1. La4Mg3Rh2(001) slab (space group P2/m), slab: large: r²SCAN adsorption energy of CH3 by r2SCAN 0.17 eV